[PBEsol ΔSCF on r2SCAN+rVV10 geometries] O(2×1)/Mo(110) with threefold-hollow adsorption at θ_O = 0.5, surface Mo atom (bonded to 2 O and 10 Mo, and to O of the adsorbate; 1.1 Å below the adsorbate-free surface's top heavy atom) beside intact adsorbed W(CO)6, adsorption density 0.89 nm⁻² (remark: its lab check passed, but had no case like this; at best metastable, as a reacted form is lower): Mo 3d5/2 core-electron binding energy (CEBE) from E_F on a scale anchored to one measured line = 228.24 eV, molybdenum 3d5/2 core-electron binding energy shift (ΔCEBE) from the same level in the substrate = 0.35 eV